Computed values

Crystal  Symmetry  System  Functional  Remark  Result
Al2InGa3PAs5  R3  -  r²SCAN  -  directionally averaged hole effective mass (harmonic mean) 0.218 m0; median energy of optical transitions 4.367 eV; E_mix (ref. In3Ga3PAs5 and Al3Ga3PAs5, both R3) -0.304 meV/atom
HfZr2S3Se3  Cm, no. 8  two-dimensional (2D) nanosheet, 2L  r2SCAN+D3(BJ)  -  directionally averaged hole effective mass (harmonic mean) 0.234 m0
NaSrBi  P-62m, no. 189  -  LAK  -  directionally averaged hole effective mass (harmonic mean) 0.150 m0
Cd4ZnTe5  Cm  -  PBEsol  -  directionally averaged hole effective mass (harmonic mean) 0.159 m0; modulus of rigidity (Hill average) 15.61 GPa; polycrystalline Young's modulus (Hill) 41.75 GPa; Poisson's ratio (Hill) 0.337; polycrystalline P-wave velocity 3.302 km s⁻¹
ordered Cs0.5Rb0.5NbN2  F-43m, no. 216  -  BEEF-vdW  doubtful  directionally averaged hole effective mass (harmonic mean) 0.508 m0
Lu2TlF7  Cmmm, no. 65  -  r²SCAN  doubtful  directionally averaged hole effective mass (harmonic mean) 5.034 m0
CaLaAgSe3  P21/m, no. 11  -  PBEsol  doubtful  directionally averaged hole effective mass (harmonic mean) 0.862 m0
K2AsOF5  I4mm, no. 107  -  PBEsol  doubtful  directionally averaged hole effective mass (harmonic mean) 3.661 m0
Cu2AgInTiSe4  P-42m  -  r²SCAN  -  directionally averaged hole effective mass (harmonic mean) 1.224 m0
In3Al2GaSb6  P31m, no. 157  -  mBJ  -  directionally averaged hole effective mass (harmonic mean) 0.148 m0
GdNbO4  C2/c, no. 15  -  PBEsol  -  directionally averaged hole effective mass (harmonic mean) 1.626 m0; highest spin moment of any atom 6.809 Bohr magnetons
Cs2YbBr4  I4/mmm  -  PBEsol  -  directionally averaged hole effective mass (harmonic mean) 2.189 m0; modulus of rigidity (Hill average) 7.70 GPa; polycrystalline Young's modulus (Hill) 20.17 GPa; C11 42.97 GPa; C12 4.75 GPa; C13 7.70 GPa
Na3Tl2Br5  C2/m  -  mBEEF  -  directionally averaged hole effective mass (harmonic mean) 1.108 m0
ordered In0.5Al0.5Se  Pmn21, no. 31  -  PBEsol  -  directionally averaged hole effective mass (harmonic mean) 0.309 m0; modulus of rigidity (Hill average) 21.59 GPa; polycrystalline Young's modulus (Hill) 53.13 GPa; highest phonon frequency at q = 0 for the cell used in the calculation 368.0 1/cm; Poisson's ratio (Hill) 0.231; polycrystalline P-wave velocity 3.431 km s⁻¹
ordered In0.4Al0.6P0.4As0.6  Imm2, no. 44  -  r2SCAN+D4  -  directionally averaged hole effective mass (harmonic mean) 0.263 m0
Th4PNAs2O2  Pm, no. 6  -  r²SCAN  doubtful: this method may have relaxed the cell to another structure than the given one  directionally averaged hole effective mass (harmonic mean) 0.858 m0
ordered ZrBr1.5Cl0.5I2  P1, no. 1  -  r2SCAN+D3(BJ)  -  directionally averaged hole effective mass (harmonic mean) 0.756 m0; E_mix (ref. ZrBr2I2 and ZrCl2I2, both C2/c) 0.621 meV/atom
BaAuBiSe3  P21/m, no. 11  -  PBEsol  -  directionally averaged hole effective mass (harmonic mean) 1.185 m0; modulus of rigidity (Hill average) 20.16 GPa; polycrystalline Young's modulus (Hill) 51.88 GPa; Poisson's ratio (Hill) 0.287; polycrystalline P-wave velocity 2.950 km s⁻¹; shear sound speed (polycrystalline) 1.613 km s⁻¹
BaSiTe3  P-1, no. 2  -  r²SCAN  doubtful  directionally averaged hole effective mass (harmonic mean) 0.487 m0
YHBrI  R3m, no. 160  -  TASK  -  directionally averaged hole effective mass (harmonic mean) 1.169 m0
NaSr2Pb2B3N6  Fmmm  -  WC  doubtful  directionally averaged hole effective mass (harmonic mean) 0.551 m0
Cd2HgZnS4  I-42m  -  WC  -  directionally averaged hole effective mass (harmonic mean) 0.224 m0
ScInTe3  Cmc21, no. 36  -  r²SCAN  -  directionally averaged hole effective mass (harmonic mean) 0.407 m0
CdPSe2S  C2/m, no. 12  -  r2SCAN+D3(BJ)  doubtful  directionally averaged hole effective mass (harmonic mean) 0.695 m0
InGa2Al3Sb2P4  P1  -  PBEsol  -  directionally averaged hole effective mass (harmonic mean) 0.287 m0; E_mix (ref. InGa2Al3Sb6 and InGa2Al3P6, both R3) 36.42 meV/atom
Na4InBr5  I4/m, no. 87  -  r2SCAN+rVV10  -  directionally averaged hole effective mass (harmonic mean) 0.502 m0
SnGeBi4Te8  P2/m  -  r2SCAN+rVV10  -  directionally averaged hole effective mass (harmonic mean) 0.355 m0
ordered TlO3Br0.5Cl0.5  R3m, no. 160  -  rVV10  -  directionally averaged hole effective mass (harmonic mean) 1.486 m0
InGaAl4P6  P1, no. 1  -  r²SCAN  -  directionally averaged hole effective mass (harmonic mean) 0.326 m0; modulus of rigidity (Hill average) 49.45 GPa; polycrystalline Young's modulus (Hill) 124.6 GPa; E_mix (ref. InAl2P3 and GaAl2P3, both Cc) 5.221 meV/atom; Poisson's ratio (Hill) 0.260; theoretical Vickers hardness (Hv, empirical model) 7.467 GPa
Ba4SbBr5  C2/m, no. 12  -  r²SCAN  doubtful  directionally averaged hole effective mass (harmonic mean) 1.700 m0
ordered Hf0.75Zr0.25S0.5Se1.5  Pm, no. 6  two-dimensional (2D) nanosheet, 1L nanosheet  r2SCAN+D3(BJ)  -  directionally averaged hole effective mass (harmonic mean) 0.209 m0
In6TaVO8  Pmm2, no. 25  -  vdW-DF-C09  -  directionally averaged hole effective mass (harmonic mean) 0.507 m0